Computed values

Task: estimate the rSCAN result for Ga6AlP6Sb [No. 160] (remark: doubtful: it includes the strain energy of another functional's geometry).
Answer: formation enthalpy -0.47 eV/atom

Q: What does MS0 give for TiPt3 [No. 59] (remark: doubtful: it includes the strain energy of another functional's geometry)?
A: The formation enthalpy is -0.93 eV/atom.

Q: What does MS0 give for Cs4CdIn2Cl12 [No. 166]?
A: The formation enthalpy is -1.66 eV/atom.

Q: What does r2SCAN give for BaSr3Au4Sn4 [No. 12]?
A: The formation enthalpy is -0.76 eV/atom.

Task: estimate the AM05 result for Fe2PtPd [No. 47] (remark: doubtful: it includes the strain energy of another functional's geometry).
Answer: formation enthalpy -0.12 eV/atom

Q: What does vdW-DF2 give for PtPdCuGa [No. 99]?
A: The formation enthalpy is -0.30 eV/atom.

Q: What does PBEsol give for Mg2Hg3ZnS6 [No. 156]?
A: The formation enthalpy is -0.67 eV/atom.

Q: What does PBEsol give for TaRuCoCu [No. 47]?
A: The formation enthalpy is -0.15 eV/atom.